Calculated properties

a single Ag adatom at a close-packed step of Au(100) | GGA-PBEsol | step-foot site energy referenced to the terrace: -0.215 eV